compound  space group  system  functional  remark  result
RbNa2TeF  P4/mmm  -  PBEsol  -  Debye temperature from elastic constants 222.1 K
NaLuTe2  P-3m1  -  PBEsol  without LO-TO splitting  highest Γ-point phonon frequency 176 1/cm
CuIrSnS4  Imma  -  PET-OMat-S (machine-learned potential)  -  formation energy per atom -0.43 eV/atom
Sc2N  P-3m1  on the lattice of Sc2O  r2SCAN  -  mean nearest-neighbour distance 2.213 Å; average distance from the N site to its 6 nearest neighbors 2.213 Å
LiAgGa2S4  I-42m  -  mBEEF  -  atomic volume 20.8 Å³/atom
Ag2Al2Se3Te  C2  -1% biaxial strain in the (001) plane  r2SCAN  -  elastic strain energy 1.071 meV atom⁻¹; average in-plane normal stress (+ tensile, − compressive) -0.658 GPa
AlNbO4  I-4m2  started as Imm2  PBEsol  without LO-TO splitting  highest Γ-point phonon frequency 695 1/cm
Ta2MoN3  R32  -  PET-MAD-S 1.6 (machine-learned potential)  -  VRH shear modulus G 166.3 GPa; aggregate Young's modulus Y (VRH) 411.2 GPa; maximum phonon frequency at Γ (simulation cell) 527.2 1/cm; mixing enthalpy with respect to P-6m2 MoN and P-6m2 TaN -7.551 meV atom⁻¹; Hill-averaged Poisson ratio 0.236; v_L (polycrystal) 6.050 km/s
K2AgOBr  P4/mmm  -  PBEsol  -  elastic stiffness coefficient c33 141.8 GPa; elastic stiffness coefficient c44 13.00 GPa; Hill-averaged Poisson ratio 0.264; v_L (polycrystal) 3.812 km/s; transverse sound velocity v_t of the polycrystalline aggregate 2.159 km/s; Debye temperature from elastic constants 247.4 K
VMoSi3Ge  Cm  +4.5% biaxial strain in the (100) plane  r2SCAN  -  longest V bond length in the first coordination shell 2.722 Å; out-of-plane strain ε_⊥ for the (100) orientation -1.520 %
Ba2SrCaS4  P2/m  +1.5% uniaxial strain along [100]  LDA (VWN)  -  calculated direct gap E_g,dir 2.007 eV
Mg3Ga2O6  R3m  -2.4% biaxial strain in the (0001) plane  r2SCAN  without LO-TO splitting  highest Γ-point phonon frequency 732 1/cm
Zn2CdC3N6  C2/m  -  r2SCAN  doubtful  reciprocal of the direction-averaged inverse hole effective mass 0.857 mₑ
RhCuTe4  P2/m  at 2 GPa  PBEsol  without LO-TO splitting  highest Γ-point phonon frequency 216 1/cm
tetragonal yttrium dicarbide  -  -  N12  -  DOS within ~0.2 eV of E_F 0.256 states/eV per atom; average band velocity magnitude at E_F 9.260 10⁵ m/s
BaZnAg2Ga  I4mm  -  r2SCAN  -  DOS within ~0.4 eV of E_F 0.495 states/eV per atom; maximum phonon frequency at Γ (simulation cell) 160.2 1/cm; mixing enthalpy with respect to I4mm BaZn3Ga and I4mm BaAg3Ga 1.210 meV atom⁻¹
V6C5  C2/m  on the lattice of Nb6C5  r2SCAN  without LO-TO splitting  highest Γ-point phonon frequency 723 1/cm
NbNi2  Immm  +1.2% biaxial strain in the (001) plane  r2SCAN  -  lattice constant a 2.838 Å; b 3.530 Å; unit-cell parameter c 7.803 Å; crystal density 8.934 g cm⁻³; mean nearest-neighbour distance 2.573 Å; shortest Ni–X distance (X in the first shell) 2.573 Å
SrHfPd2  P4/mmm  -  LDA  -  formation energy per atom -0.68 eV/atom
Ti6PtGa  Pm-3  -  rSCAN  -  atomic volume 16.0 Å³/atom
AlBN2  R3m  +2% biaxial strain in the (0001) plane  PBEsol  -  out-of-plane strain ε_⊥ for the (0001) orientation -0.594 %
half-Heusler CuMgBi  F-43m  at 3 GPa  TASK  -  calculated bandgap energy 0.00 eV
FeGa2  Fm-3m  -  LDA  not the ground state; doubtful  transverse sound velocity v_t of the polycrystalline aggregate 2.472 km/s; Debye temperature from elastic constants 340.5 K
PbBi2SnO6  R3  -  LDA  doubtful: the cell is unstable against strain in DFT  elastic stiffness coefficient c44 29.81 GPa; Hill-averaged Poisson ratio 0.427; v_L (polycrystal) 3.481 km/s; transverse sound velocity v_t of the polycrystalline aggregate 1.242 km/s; Debye temperature from elastic constants 169.3 K
InAlS2  P-1  -  PBEsol  without LO-TO splitting  highest Γ-point phonon frequency 494 1/cm
AuAgF6  P312  -  HSE06  doubtful  reciprocal of the direction-averaged inverse hole effective mass 1.575 mₑ
V4CuGa  Cmmm  -  LDA  -  DOS within ~0.2 eV of E_F 1.407 states/eV per atom
CdHgZn2S4  P-42m  +5.4% shear strain between [110] and [001]  TASK  -  calculated direct gap E_g,dir 2.149 eV
HfZr2SnO8  P-42m  -  MACE-MPA-0 (machine-learned potential)  -  atomic volume 11.6 Å³/atom
ZrNbGe2Sb2  P4mm  -2% biaxial strain in the (001) plane  r2SCAN  -  lattice constant a 3.698 Å; unit-cell parameter c 8.579 Å; crystal density 8.110 g cm⁻³; mean nearest-neighbour distance 2.772 Å; shortest Ge–X distance (X in the first shell) 2.615 Å; longest Ge bond length in the first coordination shell 2.856 Å
Ru2ZnP  P4/mmm  -  r2SCAN  -  bulk resistivity × MFP, basal plane 8.297 10⁻¹⁶ Ω m²; ρ × λ parallel to the c axis 10.33 10⁻¹⁶ Ω m²
Ti4C3  Cmmm  -  PBEsol  -  bulk resistivity at room temperature 20.5 micro-ohm cm